Computed values

Cl6CrNa2 [P21/c] was studied in DFT-HSE06, where its computed smallest direct gap equals 1.28 eV. Within DFT-r2SCAN, CeNa2S4Sb [P2/m] is found to have an average Bader volume of Na of 9.6 Å³, an average Bader volume of Ce of 20.2 Å³, an average Bader volume of Sb of 20.6 Å³ and an average Bader volume of S of 32.8 Å³.